DFT results

At the r2SCAN+rVV10 level, In2Te3 (space group Cm) (remark: elastically unstable) shows a C46 of 3.8 GPa.
According to r2SCAN, Ca5Pd2 (space group C2/c) has a C44 of 20.1 GPa, a C55 of 20.5 GPa, a C66 of 11.4 GPa, a C15 of -0.2 GPa, a C25 of -2.6 GPa and a C35 of -1.8 GPa.
At the r2SCAN level, BaZnGe (space group P63/mmc) shows a C11 of 99.0 GPa, a C12 of 20.3 GPa, a C13 of 24.9 GPa, a C33 of 74.5 GPa and a C44 of 30.5 GPa.
According to r2SCAN, Sr2Ru2Ge2C (space group C2/m) has a C11 of 167 GPa, a C12 of 43.1 GPa, a C13 of 21.0 GPa, a C22 of 154 GPa, a C23 of 47.0 GPa and a C33 of 93.6 GPa.
According to r2SCAN+U, CuNi2Ti3(PO4)6 (space group P1) has a C44 of 56.4 GPa, a C55 of 57.4 GPa, a C66 of 61.7 GPa, a C14 of 5.1 GPa, a C15 of -11.0 GPa and a C16 of -1.9 GPa.
At the r2SCAN level, Ag2BiMnS4 (space group Pmn21) shows a C11 of 77.2 GPa, a C12 of 47.9 GPa, a C13 of 47.9 GPa, a C22 of 50.4 GPa, a C23 of 30.3 GPa and a C33 of 64.7 GPa.
According to r2SCAN, Au7Sn (space group C2/m) has a C11 of 154 GPa, a C12 of 127 GPa, a C13 of 120 GPa, a C22 of 146 GPa, a C23 of 127 GPa and a C33 of 147 GPa.
According to r2SCAN, Sc2HfGa5 (space group I4mm) has a C11 of 139 GPa, a C12 of 77.9 GPa, a C13 of 63.6 GPa, a C33 of 174 GPa, a C44 of 29.3 GPa and a C66 of 53.3 GPa.
At the r2SCAN level, Cu4Au3Al4 (space group I4/mmm) shows a C11 of 160 GPa, a C12 of 148 GPa, a C13 of 108 GPa, a C33 of 275 GPa, a C44 of 74.9 GPa and a C66 of 54.5 GPa.
According to r2SCAN, LiPdAl2 (space group Fm-3m) has a C11 of 152 GPa, a C12 of 96.6 GPa and a C44 of 105 GPa.
At the r2SCAN level, Gd5Y11O24 (space group P1) shows a C24 of 0.1 GPa, a C25 of 0.3 GPa, a C26 of -9.3 GPa, a C34 of -0.2 GPa, a C35 of 0.3 GPa and a C36 of 9.1 GPa.
At the r2SCAN level, Cu2Mo3Se4 (space group P-1) shows a C11 of 88.7 GPa, a C12 of 21.6 GPa, a C13 of 34.6 GPa, a C22 of 91.4 GPa, a C23 of 38.2 GPa and a C33 of 161 GPa.
At the r2SCAN+rVV10 level, C20H32Ag2N6O6P2 (space group P-1) shows a C11 of 55.6 GPa, a C12 of 17.2 GPa, a C13 of 18.1 GPa, a C22 of 33.1 GPa, a C23 of 16.5 GPa and a C33 of 19.4 GPa.
At the r2SCAN+rVV10 level, AgMg2GeSe4 (space group I-42m) shows a C11 of 62.7 GPa, a C12 of 46.5 GPa, a C13 of 45.0 GPa, a C33 of 51.4 GPa, a C44 of 9.4 GPa and a C66 of 9.6 GPa.
At the r2SCAN+rVV10 level, C5H3AgO3 (space group P21/c) shows a C46 of -5.4 GPa.
At the r2SCAN level, BeZnSi2As4 (space group I-4) shows a C11 of 133 GPa, a C12 of 52.1 GPa, a C13 of 54.4 GPa, a C33 of 134 GPa, a C44 of 70.0 GPa and a C66 of 68.2 GPa.
According to r2SCAN+U, NiV3O8 (space group C2) has a C11 of 23.1 GPa, a C12 of -0.6 GPa, a C13 of -5.9 GPa, a C22 of 8.9 GPa, a C23 of -3.7 GPa and a C33 of 9.3 GPa.
At the r2SCAN level, InGaSn (space group Fmmm) (remark: elastically unstable) shows a C44 of 0.4 GPa, a C55 of -0.6 GPa and a C66 of -0.8 GPa.
According to r2SCAN+rVV10, Ba6TeSe3S2 (space group C2/m) has a C46 of -5.5 GPa.
At the r2SCAN+rVV10 level, LaAg2Bi2 (space group Cmcm) shows a C44 of 31.9 GPa, a C55 of 36.0 GPa and a C66 of 31.4 GPa.
According to r2SCAN+U, BaSr7Mn3Ti5O24 (space group Cm) has a C11 of 348 GPa, a C12 of 93.8 GPa, a C13 of 107 GPa, a C22 of 344 GPa, a C23 of 109 GPa and a C33 of 334 GPa.
According to r2SCAN, Mg2Pd3Sn (space group Cmmm) has a C44 of 66.7 GPa, a C55 of 59.2 GPa and a C66 of 22.3 GPa.
According to r2SCAN, NbRuRhZn (space group F-43m) has a C11 of 343 GPa, a C12 of 181 GPa and a C44 of 115 GPa.
At the r2SCAN+U level, CoCrF6 (space group P-1) shows a C44 of 70.1 GPa, a C55 of 66.6 GPa, a C66 of 48.7 GPa, a C14 of -28.9 GPa, a C15 of 1.1 GPa and a C16 of 2.4 GPa.
At the r2SCAN+U level, Sr2MnWO6 (space group C2/m) shows a C44 of 34.2 GPa, a C55 of 65.2 GPa, a C66 of 39.0 GPa, a C15 of -10.7 GPa, a C25 of -1.1 GPa and a C35 of -13.2 GPa.
At the r2SCAN level, Ta3O7F (space group Cmmm) shows a C11 of 449 GPa, a C12 of 197 GPa, a C13 of 64.3 GPa, a C22 of 478 GPa, a C23 of 50.2 GPa and a C33 of 764 GPa.
According to r2SCAN, Sr2Ni3IrAs4 (space group P-4m2) has a C11 of 161 GPa, a C12 of 64.4 GPa, a C13 of 81.6 GPa, a C33 of 172 GPa, a C44 of 65.0 GPa and a C66 of 42.2 GPa.
At the r2SCAN+rVV10 level, CrO3 (space group C2/c) shows a C44 of 16.2 GPa, a C55 of 19.4 GPa, a C66 of 2.0 GPa, a C15 of -6.5 GPa, a C25 of -2.4 GPa and a C35 of -20.5 GPa.
According to r2SCAN, Er5S7 (space group C2/m) has a C46 of -0.6 GPa.
According to r2SCAN, VMnCAs (space group P-3m1) has a C11 of 267 GPa, a C12 of 91.8 GPa, a C13 of 105 GPa, a C33 of 246 GPa, a C44 of 126 GPa and a C14 of -6.1 GPa.
At the r2SCAN+U level, SrCaMnGaO5 (space group C2) shows a C11 of 204 GPa, a C12 of 90.0 GPa, a C13 of 102 GPa, a C22 of 231 GPa, a C23 of 76.1 GPa and a C33 of 217 GPa.
At the r2SCAN level, La6MnSn2S14 (space group P3) shows a C15 of 1.3 GPa.